Calculated properties

- LiHf2Cl6 [P-31m]: LDA (remark: without LO-TO splitting) highest zone-center phonon frequency 321 cm⁻¹
- hexagonal HgBaSi [P6<sub>3</sub>/mmc]: LDA (remark: without LO-TO splitting) highest zone-center phonon frequency 279 cm⁻¹
- tetragonal VHfO<sub>4</sub> [P4/nmm]: SevenNet-0 (machine-learned potential) (remark: without LO-TO splitting) highest zone-center phonon frequency 689 cm⁻¹
- rhombohedral W<sub>2</sub>TaN<sub>3</sub> [R32]: PET-MAD-S 1.6 (machine-learned potential) (remark: without LO-TO splitting) highest zone-center phonon frequency 514 cm⁻¹
- tetragonal NiCo<sub>2</sub>Fe<sub>4</sub>Mn [I4/mmm]: MACE-MPA-0 (machine-learned potential) (remark: without LO-TO splitting) highest zone-center phonon frequency 274 cm⁻¹
- Sb4GaP3As2 [Cm]: PET-MAD-S 1.6 (machine-learned potential) (remark: without LO-TO splitting) highest zone-center phonon frequency 317 cm⁻¹
- trigonal Co<sub>8</sub>W<sub>2</sub>MoTa [P3m1]: PET-OMat-S (machine-learned potential) (remark: without LO-TO splitting) highest zone-center phonon frequency 387 cm⁻¹
- SrPd3B [Imma]: HSE06 (remark: without LO-TO splitting) highest zone-center phonon frequency 490 cm⁻¹
- monoclinic InYC<sub>3</sub>N<sub>6</sub> [Cm]: PET-OMAD-S (machine-learned potential) (remark: without LO-TO splitting) highest zone-center phonon frequency 2090 cm⁻¹
- orthorhombic Cd<sub>2</sub>Zn<sub>2</sub>S<sub>2</sub>SeTe [Amm2]: PET-OMat-S (machine-learned potential) (remark: without LO-TO splitting) highest zone-center phonon frequency 253 cm⁻¹
- cubic NiV<sub>6</sub>Si [Pm-3]: SevenNet-l3i5 (machine-learned potential) (remark: without LO-TO splitting) highest zone-center phonon frequency 324 cm⁻¹
- orthorhombic SnZrTe<sub>4</sub> [Cmc2<sub>1</sub>]: PET-OMat-S+D3(BJ) (machine-learned potential) (remark: without LO-TO splitting) highest zone-center phonon frequency 218 cm⁻¹
- hexagonal FeCr<sub>3</sub> [P6<sub>3</sub>/mmc]: PET-OMat-S (machine-learned potential) (remark: without LO-TO splitting) highest zone-center phonon frequency 285 cm⁻¹
- rhombohedral ZnNi<sub>2</sub>IrSc<sub>4</sub> [R-3m]: MACE-MPA-0 (machine-learned potential) (remark: without LO-TO splitting) highest zone-center phonon frequency 224 cm⁻¹
- cubic BiNa<sub>2</sub>Cs [Fm-3m]: PBEsol+D3 (remark: without LO-TO splitting) highest zone-center phonon frequency 151 cm⁻¹
- orthorhombic MnCrW [Imma]: PET-OMat-S (machine-learned potential) (remark: without LO-TO splitting) highest zone-center phonon frequency 370 cm⁻¹
- PbGe2SeTe2 [I4/mmm]: PET-OMat-S (machine-learned potential) (remark: without LO-TO splitting) highest zone-center phonon frequency 110 cm⁻¹
- tetragonal AlPt<sub>2</sub>Cd [P4/mmm]: SevenNet-l3i5 (machine-learned potential) (remark: without LO-TO splitting) highest zone-center phonon frequency 341 cm⁻¹
- tetragonal Ga<sub>2</sub>In<sub>2</sub>PSb<sub>3</sub> [P4mm]: PET-OMAD-S (machine-learned potential) (remark: without LO-TO splitting) highest zone-center phonon frequency 283 cm⁻¹
- ZrVCu2Ge4 [P4mm]: r2SCAN (remark: without LO-TO splitting) highest zone-center phonon frequency 259 cm⁻¹
- Ag2Au6BiSb [C2]: PET-OMAD-S (machine-learned potential) (remark: without LO-TO splitting) highest zone-center phonon frequency 140 cm⁻¹
- cubic PdPt<sub>7</sub> [Fm-3m]: PET-MAD-S 1.6 (machine-learned potential) (remark: without LO-TO splitting) highest zone-center phonon frequency 197 cm⁻¹
- orthorhombic ZrHf<sub>3</sub>P<sub>4</sub>O<sub>2</sub> [Amm2]: MACE-MPA-0 (machine-learned potential) (remark: without LO-TO splitting) highest zone-center phonon frequency 673 cm⁻¹
- rhombohedral TiSrH<sub>4</sub> [R-3m]: PBEsol (remark: without LO-TO splitting) highest zone-center phonon frequency 1530 cm⁻¹